DFT results

Q: What does HSE give for tetragonal Ge (space group P4₃2₁2) ((001) biaxial strain, ε = -0.5%)?
A: The lattice constant a is 5.906 Å, the lattice constant c is 7.077 Å, the density is 5.862 g/cm³, the mean distance to the nearest neighbour is 2.473 Å, the shortest distance from Ge to its first shell of neighbours is 2.473 Å and the longest distance from Ge to its first shell of neighbours is 2.506 Å.
As measured, Ge (γ, tP12, P43212) has a density of 5880 kg/m³ (metastable, decompressed from high pressure). As measured, unstrained Ge (γ-Ge, tetragonal, P43212) has a = 5.93, c = 6.98 Å (decompressed from β-Ge).